Calculated properties

When gaseous Cu(C5Me5) is calculated with PBE0-D3(BJ), the closest Cu-C separation between the central atom and its ligands is 2.146 Å, the upper end of the range of central Cu to ligand C distances is 2.150 Å, the q(Cu) of the central atom, IAO is 0.89 e and the central-atom Cu charge from Bader charge analysis is 0.51 e.

When gaseous Cu(C2H4)⁻ (singlet, in loosely held pieces, anion of: (ethylene)copper) is calculated with ωB97X-D3(BJ), the minimum Cu-C distance is 4.216 Å.